Calculated properties

Compound & Symmetry & Theory & Remark & E$_{form}$ [eV atom⁻¹] \\
\hline
chalcopyrite MgSiN$_{2}$ & I$\bar{4}$2d & PET-OMat-S+D3(BJ) (machine-learned potential) & - & -1.3 \\
orthorhombic CaEuPdPtGe$_{6}$ & Amm2 & DFT (r2SCAN) & - & -0.6 \\
AuSbSe2 & R-3m & DFT (LDA) & doubtful: it includes the strain energy of another functional's geometry & -0.1 \\
GeSi4C5 & I-4 & WC & doubtful: it includes the strain energy of another functional's geometry & -0.1 \\